With rev-vdW-DF2, we obtain for the loss of one H atom from adsorbed Mo(OH) to the Mo(321) surface, leaving MoO* and H* (remark: this method puts whole depositions too far uphill) a Δ<sub>r</sub>E for separately adsorbed species of -1.18 eV.